Calculated properties

compound  space group  system  functional  remark  result
Si3CGe2  P3m1, No. 156  -  DFT-PBE  -  DOS within ~0.4 eV of EF 0.127 states/eV per atom
Ba2GeSi  Amm2  neutral Ba vacancy (next to 8 Ba, 4 Ge and 3 Si), 28-atom cell  DFT-PBE  -  DOS within ~0.4 eV of EF 0.383 states/eV per atom
tungsten hemicarbide  Pbcn, No. 60  neutral N interstitial defect (N_i), calculated in a cell of 24 atoms  DFT-PBE  -  DOS within ~0.4 eV of EF 0.508 states/eV per atom
Ga2InP2Sb  P3m1, No. 156  -  WC  doubtful  DOS within ~0.4 eV of EF 0.147 states/eV per atom
TiHf3N4  Cmmm, No. 65  W replacing Hf (WHf) (site 1 of 2), dopant: W, 16.7%  DFT-PBEsol  -  DOS within ~0.4 eV of EF 0.344 states/eV per atom
Ni2Pt  Immm, No. 71  neutral missing Pt atom (VPt), calculated in a cell of 27 atoms  DFT-PBEsol  -  DOS within ~0.4 eV of EF 1.439 states/eV per atom; DOS spin polarization near EF -54.85 %; net spin magnetization integrated over the cell 16.24 Bohr magnetons; highest spin magnetic moment among all atomic sites 0.803 Bohr magnetons
Al4CuRu  P4/mmm, No. 123  neutral C interstitial defect (C_i), calculated in a cell of 24 atoms  DFT (LDA)  -  DOS within ~0.4 eV of EF 0.341 states/eV per atom
Al4NiCoFe2  P4/mmm, No. 123  -  DFT-PBEsol  -  DOS within ~0.4 eV of EF 0.542 states/eV per atom
Au3La2Sb  Pmm2, No. 25  with +1% equibiaxial strain parallel to (001) in the ordered crystal's frame  WC  -  DOS within ~0.4 eV of EF 0.578 states/eV per atom
CaAsP2  C2/m, No. 12  -  optB88-vdW  -  DOS within ~0.4 eV of EF 0.083 states/eV per atom; ΔE_mix vs. C2/m CaAs3 and C2/m CaP3 36.65 meV atom⁻¹
SnGeSe4  P-3m1  Al substituting for Sn, 1 in 4  DFT (LDA)  -  DOS within ~0.4 eV of EF 0.378 states/eV per atom
CoFeB2  Pmn21, No. 31  Al replacing Fe (AlFe), dopant: Al, 25%  DFT-PBE  -  DOS within ~0.4 eV of EF 0.523 states/eV per atom; DOS spin polarization near EF -13.37 %; net spin magnetization integrated over the cell 0.921 Bohr magnetons; highest spin magnetic moment among all atomic sites 0.580 Bohr magnetons